DFT results

Within rMS-RPBEl, Hf2 S3 Se3 Zr1 (No. 8) (remark: doubtful: it includes the strain energy of another functional's geometry) is found to have an energy of mixing ΔE_mix (reference states: ZrHf2Se6 and ZrHf2S6, both in space group P-31m) of -0.426 meV atom⁻¹.